Relaxed structures from a DFT study of the reaction H2 → H* + H* (dissociative adsorption) on bare GaAs(110)

They can include metastable forms and reference structures, such as a clean host or a free molecule. Learned potentials proposed many of the starting structures, and made any amorphous part.

A slab (As30Ga30H2), relaxed in r2SCAN+rVV10 with the first 24 atoms held:
62
Lattice="11.9803 0 0 0 11.2952 0 0 0 27.5" pbc="T T F"
As 1.997 1.584 6
As 5.99 1.583 6
As 9.984 1.584 6
As 1.997 7.231 6
As 5.99 7.231 6
As 9.984 7.231 6
Ga 0 0.397 6.671
Ga 3.993 0.396 6.671
Ga 7.987 0.396 6.671
Ga 0 6.044 6.671
Ga 3.993 6.044 6.671
Ga 7.987 6.044 6.671
Ga 1.996 2.787 8.159
Ga 5.99 2.787 8.159
Ga 9.984 2.787 8.159
As 0 4.211 8.239
As 3.993 4.21 8.239
As 7.987 4.21 8.239
Ga 1.997 8.434 8.158
Ga 5.99 8.434 8.159
Ga 9.984 8.434 8.158
As 0 9.858 8.238
As 3.993 9.858 8.238
As 7.987 9.858 8.238
Ga 3.995 -0.001 10.233
As 1.998 1.431 10.229
As 5.993 1.431 10.23
As 9.985 1.43 10.23
Ga 0 5.645 10.234
Ga 3.996 5.646 10.233
Ga 7.987 5.647 10.231
As 1.998 7.078 10.231
As 5.991 7.082 10.235
As 9.985 7.081 10.23
Ga 0.002 11.292 10.233
Ga 7.987 11.293 10.233
As 0.002 4.209 12.225
As 3.995 4.213 12.227
As 7.986 4.206 12.222
As 0.005 9.856 12.226
As 3.997 9.858 12.226
As 7.989 9.857 12.226
Ga 2 2.786 12.301
Ga 5.988 2.785 12.302
Ga 9.986 2.785 12.301
Ga 2.002 8.435 12.302
Ga 5.992 8.434 12.307
Ga 9.987 8.436 12.301
Ga 0 0.399 13.791
Ga 3.995 0.399 13.791
Ga 7.987 0.401 13.79
Ga 3.993 6.044 13.798
Ga 7.988 6.043 13.786
Ga 11.978 6.048 13.79
As 1.997 1.584 14.46
As 5.991 1.584 14.463
As 9.984 1.585 14.461
As 1.996 7.232 14.461
As 5.994 7.232 14.463
As 9.982 7.232 14.461
H 4.477 6.2 19.929
H 3.779 6.292 20.16

A slab (As30Ga30H2), relaxed in r2SCAN+rVV10 with the first 24 atoms held:
62
Lattice="11.9803 0 0 0 11.2952 0 0 0 27.5" pbc="T T F"
As 1.997 1.584 6
As 5.99 1.583 6
As 9.984 1.584 6
As 1.997 7.231 6
As 5.99 7.231 6
As 9.984 7.231 6
Ga 0 0.397 6.671
Ga 3.993 0.396 6.671
Ga 7.987 0.396 6.671
Ga 0 6.044 6.671
Ga 3.993 6.044 6.671
Ga 7.987 6.044 6.671
Ga 1.996 2.787 8.159
Ga 5.99 2.787 8.159
Ga 9.984 2.787 8.159
As 0 4.211 8.239
As 3.993 4.21 8.239
As 7.987 4.21 8.239
Ga 1.997 8.434 8.158
Ga 5.99 8.434 8.159
Ga 9.984 8.434 8.158
As 0 9.858 8.238
As 3.993 9.858 8.238
As 7.987 9.858 8.238
Ga 3.994 0 10.231
As 1.996 1.433 10.231
As 5.991 1.434 10.231
As 9.984 1.433 10.232
Ga 0 5.644 10.234
Ga 3.993 5.644 10.234
Ga 7.987 5.644 10.233
As 1.997 7.079 10.23
As 5.99 7.078 10.231
As 9.983 7.078 10.231
Ga 0 11.293 10.232
Ga 7.987 11.294 10.232
As 0 4.213 12.229
As 3.992 4.212 12.23
As 7.987 4.211 12.229
As 0 9.856 12.223
As 3.994 9.858 12.222
As 7.987 9.856 12.223
Ga 1.995 2.788 12.303
Ga 5.989 2.789 12.303
Ga 9.985 2.789 12.305
Ga 1.999 8.435 12.3
Ga 5.99 8.434 12.301
Ga 9.984 8.433 12.302
Ga 3.997 0.396 13.789
Ga 7.984 0.395 13.788
Ga 11.978 0.394 13.789
Ga 0.003 6.044 13.802
Ga 7.988 6.048 13.794
Ga 3.993 6.051 13.794
As 1.996 1.578 14.459
As 5.991 1.585 14.462
As 9.98 1.579 14.461
As 1.999 7.243 14.458
As 5.991 7.236 14.462
As 9.984 7.238 14.462
H 0.26 4.048 15.992
H 11.828 4.615 16.247

A slab (As30Ga30H2), relaxed in r2SCAN+rVV10 with the first 24 atoms held:
62
Lattice="11.9803 0 0 0 11.2952 0 0 0 27.5" pbc="T T F"
As 1.997 1.584 6
As 5.99 1.583 6.001
As 9.984 1.584 6
As 1.997 7.231 6
As 5.99 7.231 6
As 9.984 7.231 6
Ga 0 0.397 6.671
Ga 3.993 0.396 6.671
Ga 7.987 0.396 6.671
Ga 0 6.044 6.671
Ga 3.993 6.044 6.671
Ga 7.987 6.044 6.671
Ga 1.996 2.787 8.159
Ga 5.99 2.787 8.159
Ga 9.984 2.787 8.159
As 0 4.211 8.239
As 3.993 4.21 8.238
As 7.987 4.21 8.238
Ga 1.997 8.434 8.158
Ga 5.99 8.434 8.159
Ga 9.984 8.434 8.158
As 0 9.858 8.238
As 3.994 9.858 8.238
As 7.987 9.858 8.238
As 1.997 1.432 10.231
As 5.99 1.432 10.232
As 9.983 1.433 10.231
Ga 0.001 5.645 10.233
Ga 3.993 5.644 10.233
Ga 7.987 5.644 10.233
As 1.997 7.079 10.231
As 5.99 7.078 10.231
As 9.984 7.079 10.231
Ga -0.001 11.294 10.232
Ga 3.994 11.292 10.232
Ga 7.987 11.293 10.232
As 0.001 4.211 12.228
As 3.994 4.212 12.226
As 7.987 4.211 12.228
As 0 9.859 12.224
As 3.994 9.854 12.224
As 7.987 9.857 12.224
Ga 1.998 2.788 12.302
Ga 5.99 2.787 12.304
Ga 9.984 2.789 12.302
Ga 1.995 8.434 12.303
Ga 5.992 8.433 12.303
Ga 9.984 8.435 12.301
Ga 3.996 0.394 13.788
Ga 7.99 0.397 13.789
Ga 11.978 0.398 13.79
Ga -0.001 6.048 13.793
Ga 3.992 6.037 13.807
Ga 7.986 6.047 13.794
As 1.999 1.581 14.459
As 5.992 1.581 14.461
As 9.984 1.587 14.463
As 1.994 7.237 14.46
As 5.991 7.235 14.462
As 9.983 7.236 14.462
H 3.837 4.077 15.871
H 4.06 4.691 16.234

A slab (As30Ga30H2), relaxed in r2SCAN+rVV10 with the first 24 atoms held:
62
Lattice="11.9803 0 0 0 11.2952 0 0 0 27.5" pbc="T T F"
As 1.997 1.584 6
As 5.99 1.583 6
As 9.984 1.584 6
As 1.997 7.231 6
As 5.99 7.231 6
As 9.984 7.231 6
Ga 0 0.397 6.671
Ga 3.993 0.396 6.671
Ga 7.987 0.396 6.671
Ga 0 6.044 6.671
Ga 3.993 6.044 6.671
Ga 7.987 6.044 6.671
Ga 1.996 2.787 8.159
Ga 5.99 2.787 8.159
Ga 9.984 2.787 8.159
As 0 4.211 8.239
As 3.993 4.21 8.239
As 7.987 4.21 8.239
Ga 1.997 8.434 8.158
Ga 5.99 8.434 8.159
Ga 9.984 8.434 8.158
As 0 9.858 8.238
As 3.993 9.858 8.238
As 7.987 9.858 8.238
Ga 11.975 0.014 10.225
As 1.996 1.442 10.241
As 5.997 1.407 10.208
As 9.975 1.437 10.231
Ga 0 5.645 10.235
Ga 4.004 5.646 10.243
Ga 7.991 5.64 10.237
As 1.998 7.074 10.228
As 5.995 7.073 10.223
As 9.984 7.08 10.232
Ga 3.987 11.286 10.24
Ga 7.99 11.279 10.233
As 0.008 4.213 12.235
As 4.042 4.205 12.204
As 7.987 4.215 12.237
As 3.985 9.846 12.236
As 7.946 9.848 12.227
As 11.951 9.883 12.22
Ga 2.036 2.799 12.322
Ga 6.003 2.753 12.263
Ga 9.987 2.793 12.301
Ga 5.961 8.382 12.309
Ga 1.957 8.467 12.263
Ga 9.956 8.456 12.289
H 2.65 6.06 13.543
Ga 3.994 0.4 13.791
Ga 7.985 0.396 13.783
Ga 11.976 0.423 13.787
Ga 7.968 6.059 13.806
Ga 11.851 6.058 13.779
Ga 4.4 5.438 14.28
As 5.993 1.592 14.447
As 1.937 7.169 14.371
As 1.999 1.586 14.475
As 9.974 1.593 14.462
As 5.986 7.234 14.483
As 9.927 7.281 14.471
H 3.946 4.651 15.532

A slab (As30Ga30H2), relaxed in r2SCAN+rVV10 with the first 24 atoms held:
62
Lattice="11.9803 0 0 0 11.2952 0 0 0 27.5" pbc="T T F"
As 1.997 1.584 6
As 5.99 1.583 6.001
As 9.984 1.584 6
As 1.997 7.231 6
As 5.99 7.231 6
As 9.984 7.231 6
Ga 0 0.397 6.671
Ga 3.993 0.396 6.671
Ga 7.987 0.396 6.671
Ga 0 6.044 6.671
Ga 3.993 6.044 6.671
Ga 7.987 6.044 6.671
Ga 1.996 2.787 8.159
Ga 5.99 2.787 8.159
Ga 9.984 2.787 8.159
As 0 4.211 8.239
As 3.993 4.21 8.238
As 7.987 4.21 8.238
Ga 1.997 8.434 8.158
Ga 5.99 8.434 8.159
Ga 9.984 8.434 8.158
As 0 9.858 8.238
As 3.994 9.858 8.238
As 7.987 9.858 8.238
Ga 0 0.005 10.232
Ga 4.001 0.004 10.232
As 2 1.437 10.237
As 5.999 1.432 10.229
As 9.975 1.426 10.225
Ga 7.979 5.64 10.239
Ga 11.971 5.646 10.229
As 2.004 7.056 10.203
As 5.991 7.079 10.229
As 9.978 7.078 10.232
Ga 7.985 11.28 10.237
Ga 4.013 5.63 10.252
As 7.974 4.218 12.245
As 11.978 4.178 12.201
Ga 2.014 8.488 12.189
As 7.968 9.842 12.227
As 4.022 9.861 12.232
As 11.977 9.861 12.229
Ga 2.051 2.8 12.311
Ga 5.96 2.795 12.293
Ga 9.961 2.779 12.289
As 4.007 4.266 12.261
Ga 5.985 8.376 12.33
Ga 9.978 8.443 12.294
Ga 0.005 0.417 13.781
Ga 4 0.409 13.794
Ga 7.981 0.396 13.776
Ga 11.812 5.968 13.779
Ga 7.952 6.053 13.827
As 2.042 6.933 14.101
Ga 4.193 5.594 14.323
As 2 1.589 14.467
As 5.996 1.591 14.459
As 9.979 1.584 14.451
As 5.985 7.244 14.489
As 9.949 7.259 14.485
H 1.841 7.885 15.259
H 4.009 4.69 15.571
